compound & symmetry & case & functional & shortest Cr–C separation, defect charge +3 [Å] & Cr off-site displacement, q = +3 [Å] & shortest Cr–C separation, defect charge +1 [Å] & Cr off-site displacement, q = +1 [Å] & shortest Cr–Si separation, defect charge 0 [Å] & Cr off-site displacement, q = 0 [Å] \\
\hline
4H-SiC & P63mc & Cr on C's site, on the 2a site with 4 Si neighbours at a mean 1.89 Å & r²SCAN & 1.98 & 1.57 & 2.15 & 1.31 & 2.12 & 1.08 \\